| formula | case | method | remark | fluorine–chlorine bond length [Å] | Δz above the uppermost heavy atom of the adsorbate-free surface [Å] |
|---|---|---|---|---|---|
| aminated monoclinic HfO2(001) slab with 3.8 NH2 and 3.8 OH per nm², both in bridge sites | F atom (in ClF, which has no bond to the surface; bonded to Cl) of reacted ClF3 (split into ClF (with no bond to the surface) and 2 × F (on Hf)), coverage 0.95 per nm² | r2SCAN+rVV10 | the surface is metastable, as it has a lower form; other products may be lower | 1.65 | 1.3 |